DFT results

In3Se2S2 (Imma, No. 74) / PET-MAD-S 1.6 (machine-learned potential) / bulk modulus B0: 57 GPa
TaNb3Ni4Si4 (Pm, No. 6) / SevenNet-l3i5 (machine-learned potential) / bulk modulus B0: 206 GPa
La6Ag3Au (Amm2, No. 38) / DFT (r2SCAN) / bulk modulus B0: 37 GPa
SrThCl6 (R-3, No. 148) / PET-OMat-S+D3(BJ) (machine-learned potential) / bulk modulus B0: 17 GPa
Au2Sn2Sb (Cmc21, No. 36) / DFT-PBEsol / bulk modulus B0: 53 GPa
TaCo2In (Fm-3m, No. 225) / DFT-PBEsol / bulk modulus B0: 204 GPa
K2Ag2ZrTe4 (C222, No. 21) / hybrid DFT (HSE06) / bulk modulus B0: 18 GPa
K3Ag3Sb2 (R-3m, No. 166) / hybrid DFT (HSE06) / bulk modulus B0: 20 GPa
HfNi6Si6 (P6/mmm) / SevenNet-0 (machine-learned potential) / bulk modulus B0: 180 GPa
Mg6Pd2Cu (P-3m1, No. 164) / DFT-PBEsol / bulk modulus B0: 67 GPa
Ta5Mo2 (C2/m) / DFT-PBEsol / bulk modulus B0: 226 GPa
Ga6AlN7 (I-4m2) / DFT-PBEsol / bulk modulus B0: 190 GPa
Mg2AgInS4 (Cm, No. 8) / PET-OMat-S (machine-learned potential) / bulk modulus B0: 50 GPa
SrPdNiAl5 (Imm2, No. 44) / PET-OMat-S (machine-learned potential) / bulk modulus B0: 74 GPa
CaLaSe2 (I41/amd, No. 141) / DFT-PBEsol / bulk modulus B0: 65 GPa
Cs2PtF4Cl2 (I4/mmm, No. 139) / SevenNet-0 (machine-learned potential) / bulk modulus B0: 12 GPa
Hg3Zn2Te5 (I-4m2, No. 119) / MACE-MPA-0 (machine-learned potential) / bulk modulus B0: 38 GPa
Cs2Rb2HgBi2 (R-3m, No. 166) / PET-OMAD-S (machine-learned potential) / bulk modulus B0: 9 GPa
Ba4Mg3Cd (Im-3m) / hybrid DFT (HSE06) / bulk modulus B0: 16 GPa
Ga2Al10As3P5Sb4 (Cm, No. 8) / PET-MAD-S 1.6 (machine-learned potential) / bulk modulus B0: 65 GPa
Sr2Sn3O8 (C2/m, No. 12) / SevenNet-l3i5 (machine-learned potential) / bulk modulus B0: 101 GPa
RhPt3 (Fmmm, No. 69) / DFT-PBEsol / bulk modulus B0: 291 GPa
MgHgZn2Te4 (I-4, No. 82) / DFT-PBEsol / bulk modulus B0: 44 GPa
H8N2IBr (P4mm) / HSE06+D3 / bulk modulus B0: 12 GPa